DFT results

| Compound | Case | Functional | Remark | Thermodynamic threshold (T = 0 K) [eV] |
|---|---|---|---|---|
| the gas-phase dissociative electron attachment e⁻ + RhI3 → RhI2 + I⁻ | - | ωB97M-V//ωB97X-D3(BJ) | not checked against measurements; the double hybrid and the other functionals disagree; a ground state's spin is unsure | -1.52 |
| electron-impact cracking of GeF<sub>2</sub>Br gas to GeFBr⁺ + F + 2e⁻ | - | PBE0-D3(BJ)//ωB97X-D3(BJ) | not checked against measurements | 13.36 |
| gas-phase dissociative ionization e⁻ + Rh(EtCp)(CO)2 → Rh(EtCp)(CO)⁺ + CO + 2 e⁻ | - | PBE0-D3(BJ)//ωB97X-D3(BJ) | not checked against measurements | 8.96 |
| the gas-phase ion-pair formation e⁻ + SiBr(OMe) → Si(OMe)⁺ + Br⁻ + e⁻ | - | PBE0-D3(BJ)//ωB97X-D3(BJ) | not checked against measurements | 7.03 |
| the gas-phase dissociative ionization e⁻ + MoF3Cl2 → MoF3Cl + Cl⁺ + 2 e⁻ | - | B2GP-PLYP-D3(BJ)//ωB97X-D3(BJ) | not checked against measurements | 15.39 |
| gas-phase dissociative electron attachment e⁻ + Si(OMe)3(OAc) → Si(OMe)2(OAc) + OCH3⁻ | - | r²SCAN-D4//ωB97X-D3(BJ) | not checked against measurements | 3.28 |
| gas-phase ion-pair formation e⁻ + tBuCOOH → tBu⁺ + HOCO⁻ + e⁻ | parent molecule: pivalic acid | CCSD(T)//ωB97X-D3(BJ) | not checked against measurements | 9.20 |
| gas-phase dissociative electron attachment e⁻ + AgCl(CNMe) → Ag(CNMe) + Cl⁻ | CNMe: methyl isocyanide | PBE0-D3(BJ)//ωB97X-D3(BJ) | not checked against measurements | 0.98 |
| electron-impact cracking of GaHBr gas to GaH⁺ + Br + 2e⁻ | - | PBE0-D3(BJ)//ωB97X-D3(BJ) | not checked against measurements | 10.84 |
| electron-impact cracking of CH<sub>3</sub>Br gas to CH<sub>2</sub>Br⁺ + H + 2e⁻ | - | PBE0-D3(BJ)//ωB97X-D3(BJ) | - | 12.83 |
| gas-phase ion-pair formation e⁻ + BMeEt → BEt⁺ (rearranged) + CH3⁻ + e⁻ | - | B2GP-PLYP-D3(BJ)//ωB97X-D3(BJ) | not checked against measurements | 11.72 |
| the gas-phase dissociative electron attachment e⁻ + GeMe2(NMe2) → GeMe(NMe2) + CH3⁻ | - | PBE0-D3(BJ)//ωB97X-D3(BJ) | not checked against measurements | 1.60 |